Simulation summary

formula & case & method & remark & result \\
\hline
SiH2I2(ads) → SiH2I(ads) + I(ads) on Si-terminated C54-TiSi2(111), I-precovered at 5.9 nm⁻² & 1.36 nm² cell & harmonic transition-state theory on optB88-vdW//rev-vdW-DF2 & the same calculation in rev-vdW-DF2 missed its lab check on clean surfaces' barriers; the surface itself rearranges; the layer has a lower arrangement that the search missed & log₁₀(k_−1/s⁻¹), reverse step, per site with θ = 1 for each reacting adsorbate, T = 300 °C 0.7 \\
Si27C18O45H54 model of porous organosilicate glass (SiCOH) with two methyls for every three silicon atoms & reaction Si-O + H2S → Si-SH + H-O of one molecule with one Si-O bond, at one 1.61 Å bond picked as typical, with the attacked Si bonded to 4 O, and the leaving O to 2 Si at an angle of 149° to the bond, in the product & r2SCAN+rVV10 & the glass is a bond-switching model & attacked-Si Bader charge 3.13 e; QTAIM charge of the leaving O atom -1.50 e; QTAIM charge of the molecule's S atom -0.63 e; net atomic charge of the transferred H from Bader analysis 0.64 e \\
clean InAs(110) & etch step (*AsF)(*F)2InF → the surface without it + InF3(g) (InF3 leaving; once the site has reacted with 3 F2), 1.57 nm² cell & r2SCAN+rVV10 & not checked against measurements & E_rxn to the isolated products 2.22 eV; ΔE_des of the gaseous product 2.23 eV \\
interstitial O near the interface of amorphous Al2O3 on amorphous InGaZn4O7 & 0.1 Å into the amorphous Al2O3 from interface 1, bonded to 2 O at charge +2, bonded to 2 Al + 3 Zn at charge -2 & HSE & one site in one model; a metastable level; the glass itself may hold the carrier; not converged with the cell's size; its depth differs with its charge; this method missed its lab check & (+1/0) charge transition level above the VBM of amorphous InGaZn4O7 0.63 eV; (+1/0) charge transition level below the CBM of amorphous InGaZn4O7 1.84 eV; (+1/0) charge transition level above the VBM of amorphous Al2O3 0.49 eV; (+1/0) charge transition level below the CBM of amorphous Al2O3 4.95 eV \\